Calculated properties

CCSD(T)//ωB97X-D3(BJ) gives the abstraction reaction Nb(CH3)3Cl2 + O → Nb(CH2)(CH3)2Cl2 + OH in the gas phase (remark: the same calculation in ωB97M-V missed its lab check on transition metals' reaction enthalpies; a species has a lower, rearranged form) a ΔH_rxn at 298 K of -18.7 kJ mol⁻¹.
PBE0-D3(BJ)//ωB97X-D3(BJ) gives the gas-phase ligand exchange MoOCl3 + CH3CH(CH3)OH → MoO(CH3CH(CH3)O)Cl2 + HCl (remark: the same calculation in ωB97M-V missed its lab check on transition metals' reaction enthalpies) a ΔH_rxn at 298 K of -8.0 kJ mol⁻¹.
PW6B95-D3(BJ)//ωB97X-D3(BJ) predicts that the gas-phase abstraction SiH3N(CH3)2 + Br → SiH3N(CH2)(CH3) + HBr has a ΔH_rxn at 298 K of 14.8 kJ mol⁻¹.
CCSD(T)//ωB97X-D3(BJ) gives the gas-phase oxidative addition IrCp(CO) + GeH4 → IrH(GeH3)Cp(CO) (remark: the same calculation in ωB97M-V missed its lab check on transition metals' reaction enthalpies; strong spin-orbit coupling is left out) a ΔH_rxn at 298 K of -307.6 kJ mol⁻¹.
PBE0-D3(BJ)//ωB97X-D3(BJ) gives the gas-phase ligand exchange TiHF3 + AlH3 → TiH2F2 + AlH2F (remark: not checked against measurements) a ΔH_rxn at 298 K of 34.3 kJ mol⁻¹.
r2SCAN-D4//ωB97X-D3(BJ) gives the gas-phase ligand exchange Sc(N(CH3)2)3 + Si2H6 → ScH(N(CH3)2)2 + CH3N(CH3)SiH2SiH3 (remark: not checked against measurements) a ΔH_rxn at 298 K of 64.9 kJ mol⁻¹.
r2SCAN-D4//ωB97X-D3(BJ) predicts that the gas-phase protolysis RhCl3 + CH3SH → Rh(CH3S)Cl2 + HCl (remark: the same calculation in ωB97M-V missed its lab check on transition metals' reaction enthalpies; a ground state's spin is unsure) has a ΔH_rxn at 298 K of -99.7 kJ mol⁻¹.
PBE0-D3(BJ)//ωB97X-D3(BJ) predicts that the gas-phase abstraction Ru(cymene)(tmm) + F → Ru(cyclo[C(C(CH3)2)CHCHC(CH3)CHCH])(tmm) + HF (cymene: p-cymene, tmm: trimethylenemethane) (remark: the same calculation in ωB97M-V missed its lab check on transition metals' reaction enthalpies) has a ΔH_rxn at 298 K of -202.0 kJ mol⁻¹.
ωB97M-V//ωB97X-D3(BJ) predicts that the gas-phase conversion of ReCl5 to Re(SiCl3)Cl4 via silylation by SiHCl3 with release of HCl (remark: not checked against measurements; strong spin-orbit coupling is left out; an atom bridges the metal and another atom in the product) has a ΔH_rxn at 298 K of 42.1 kJ mol⁻¹, a reaction Gibbs free energy (T = 100 °C, p = 1 bar) of 48.1 kJ mol⁻¹, a reaction Gibbs free energy (T = 200 °C, p = 1 bar) of 50.4 kJ mol⁻¹, a reaction Gibbs free energy (T = 300 °C, p = 1 bar) of 52.7 kJ mol⁻¹ and a reaction Gibbs free energy (T = 400 °C, p = 1 bar) of 55.1 kJ mol⁻¹.
PW6B95-D3(BJ)//ωB97X-D3(BJ) gives the gas-phase reaction between B(CH3)3 and SiCl2 yielding the insertion product CH3B(CH3)SiCl2CH3 a ΔH_rxn at 298 K of -129.9 kJ mol⁻¹.